one Pd atom on free-standing monolayer h-BN with a single B vacancy, at 6% biaxial tension, where it lands by r2SCAN+rVV10 → Bader effective charge of Pd, positive for electron loss 0.82 e, local magnetic moment on the Pd atom from Hirshfeld partitioning 0.50 μ_B, total spin moment M_tot 1 μ_B, shortest Pd-N distance 1.93 Å